Within PBEsol, O substituting for N in Li4NF (I41/a) (1 in 8) is found to have an energy of substitution of -2.23 eV.